Formula; Symmetry; Case; Functional; Remark; Result
BeCdHgS₃; Cm, monoclinic; -; PET-MAD-S 1.6 (machine-learned potential); without LO-TO splitting; highest phonon wavenumber at q = 0 (without LO–TO splitting) 550 cm⁻¹
Co₄AlB; I422, tetragonal; spins parallel; DFT (PBEsol); -; mean atomic volume 10 Å3/atom
Ge₄SiC₃; P6̄m2, hexagonal; -; vdW-DF3-opt1; doubtful: the gap is so narrow that the bands may be crossed or inverted; calculated lowest direct bandgap 0.486 eV
NbNi₄; R3̄m, rhombohedral; -; PET-OMat-S (machine-learned potential); -; "elastic constant C44 70.62 GPa; Poisson's ratio (Hill) 0.366; longitudinal sound velocity v_l (polycrystalline) 5.309 km/s; polycrystalline transverse sound velocity 2.437 km/s; θ_D^el 352.3 K"
ordered Sr₁.₅Ca₁.₅Zn; Pmmm, orthorhombic; -; DFT (PBEsol); -; mean atomic volume 35 Å3/atom
Fe₂PtPdNi₂; P4/mmm, tetragonal; -; rev-vdW-DF2; -; mean atomic volume 13 Å3/atom
ordered Cd₀.₅Hg₀.₅S; Pna2₁, orthorhombic; +1.5% biaxial strain in the (001) plane; DD-r²SCANH+SOC; -; calculated bandgap 1.5 eV
ordered HfTa₀.₅Nb₀.₅Cr₄; P4̄m2, tetragonal; -; MACE-MPA-0 (machine-learned potential); -; "elastic constant C44 81.14 GPa; Poisson's ratio (Hill) 0.344; longitudinal sound velocity v_l (polycrystalline) 5.467 km/s; polycrystalline transverse sound velocity 2.667 km/s; θ_D^el 365.3 K"
HfPdAg; I4mm, tetragonal; -0.5% uniaxial strain along [110]; r2SCAN meta-GGA; -; "density of states within about 0.2 eV of the Fermi energy 0.342 states/eV per atom; average Fermi velocity 5.660 10⁵ m/s; E_strain 0.348 meV atom⁻¹; uniaxial stress (+ tensile, − compressive) -1.176 GPa"
YCuO₃; R3̄c, rhombohedral; +0.8% biaxial strain in the (0001) plane; r2SCAN meta-GGA; -; strain along the (0001) plane normal -0.743 %
ordered Ga₀.₅Al₀.₅Se; I4/mcm, tetragonal; +1.5% biaxial strain in the (001) plane, other dimensions held; HSE06 hybrid DFT; -; "calculated lowest direct bandgap 0.780 eV; E_strain 2.008 meV atom⁻¹; mean in-plane stress (negative in compression) 0.926 GPa"
delafossite AgInO2; R-3m; +2.4% shear strain between [11-20] and [0001]; DFT (PBEsol); doubtful: the gap is so narrow that the bands may be inverted; conduction-band effective mass 0.30 m_0